bare β-Si3N4(0001), reaction AlMe2* → AlMe* + Me* (further dissociation; following AlMe3 → AlMe2* + Me*; the grafted Al is bonded to three N and one Si of the surface), computational cell spanning 1.50 nm^2 by r2SCAN+rVV10 (remark: a ligand had already left the adsorbed group, unlike in the equation; the starting fragment isn't quite the equation's) => change in the cell's outward dipole (with the products adsorbed, from the surface before the step) 0.25 e Å
otherwise H-covered Si(001)-2×1, with its top layer of Ge, reaction B(C2H5)2* → BH(C2H5)* + C2H4(g) (β-hydride elimination; the group's β H atom goes to the B atom that bore the alkyl) at the two atoms of one dimer (Ge-B(C2H5)2 and Ge-H), computational cell spanning 2.36 nm^2 by r2SCAN+rVV10 => change in the cell's outward dipole (after the step, with any gaseous product gone, from the surface before the step) -0.11 e Å
SiO2(101) (α-cristobalite, 4.9 single silanols/nm²), reaction O-Sn(iPr)(NMe2)2* + NH3 → O-Sn(iPr)(NH2)(NMe2)* + HNMe2 (co-reactant's ligand exchange; following O-H* + Sn(iPr)(NMe2)3 → O-Sn(iPr)(NMe2)2* + HNMe2; the grafted Sn is bonded to one O of the surface), computational cell spanning 1.63 nm^2 by r2SCAN+rVV10 => change in the cell's outward dipole (after the step, with any gaseous product gone, from the surface before the step) -0.25 e Å
Si(110), with one H on each top Si atom, etch step (*Si)Si(OH)3 + H2O(g) + NH3(g) → *SiH + NH3(g) + Si(OH)4(g) (H2O breaking the last Si-Si back bond, with NH3 as the proton's relay; once the site has reacted with 2 H2O), 1.25 nm² cell by r2SCAN+rVV10 (remark: may include the relief of strain in an etched pit) => change in the cell's outward dipole (after the step, with any gaseous product gone, from the surface before the step) -0.08 e Å
H/Ge(111) at a coverage of one H on every top-layer Ge atom, etch step (*Ge)2Ge(OH)2 + H2O(g) + NH3(g) → (*Ge)Ge(OH)3 + *GeH + NH3(g) (H2O breaking the Ge-Ge back bond, with NH3 as the proton's relay; once the site has reacted with 1 H2O), lateral cell size: 1.25 nm² by r2SCAN+rVV10 (remark: the saddle covers only a later part of the step) => change in the cell's outward dipole (at the transition state, from the surface before the step) 0.16 e Å, Hirshfeld charge of the reacting O atom (at the transition state) -0.28 e, Hirshfeld charge of the reacting N atom (at the transition state) -0.18 e